Q: What does PET-MAD-S 1.6+D3(BJ) (machine-learned potential) give for defect chalcopyrite zinc thiogallate?
A: The volume is 20.5 Å³/atom.

Task: estimate the PET-OMAD-S (machine-learned potential) result for Zr2HfCN2 in I4/mmm, no. 139.
Answer: volume 11.9 Å³/atom